Computed values

1. KInC2O6 (R-3), (0001) plane strained biaxially by +0.8%: PET-MAD-S 1.6 (machine-learned potential) strain energy per atom 0.598 meV per atom, avg. in-plane stress (+ = tension) 0.902 GPa
2. Ca4PbTe5 (I4/mmm): PET-OMAD-S (machine-learned potential) K0 41 GPa
3. Pd5Sn7 (I4mm): SevenNet-l3i5 (machine-learned potential) volume per atom 22 Å³ per atom
4. Sc2InYN4 (Cm): PET-OMat-S (machine-learned potential) frequency of the lowest Γ-point optical mode (negative values denote imaginary frequencies) 118.1 cm⁻¹
5. Hf2PdN (R-3m): DFT-PBEsol K0 191 GPa
6. In2Al5As4P3 (R3m): DFT (r2SCAN) (remark: without LO-TO splitting) highest phonon wavenumber at q = 0 (without LO–TO splitting) 449 cm⁻¹
7. 2H-TaS2 (P63/mmc), +3% uniaxial strain along [1-100]: rev-vdW-DF2 D(E) averaged from about 0.2 eV below to about 0.2 eV above EF 0.807 states/eV per atom, strain energy per atom 9.605 meV per atom, tension-positive uniaxial stress 5.343 GPa
8. AuGeAs (R3m), on the lattice of AuSiAs: DFT (r2SCAN) (remark: without LO-TO splitting) highest phonon wavenumber at q = 0 (without LO–TO splitting) 349 cm⁻¹